With WC, we obtain for RbNa2Au3BiSb (space group R3m) (remark: doubtful: it includes the strain energy of another functional's geometry) a ΔH_mix relative to RbNa2Au3Bi2 (R-3m) and RbNa2Au3Sb2 (R-3m) of 1.201 meV per atom.